Simulation summary

With r2SCAN, we obtain for Y2AgTe (Cmcm) a total magnetic moment per atom of 0.00 μB/atom. Calculations on pyrochlore scandium digermanate (1 0 0) with band alignment in G0W0 (on r²SCAN's bands) (remark: a learned potential puts a cut that couldn't be used 0.37 J/m² lower) yield an ionization energy (G0W0) of 9.04 eV and a G0W0 electron affinity of the most stable surface of 2.58 eV.